| compound | theory | remark | forward activation barrier from the adsorbed reactant [eV] |
|---|---|---|---|
| *SiHCl2 → *SiHCl + *Cl on CoSi2(111) (Si-terminated) | optB88-vdW//rev-vdW-DF2 | the same calculation in rev-vdW-DF2 missed its lab check | 0.25 |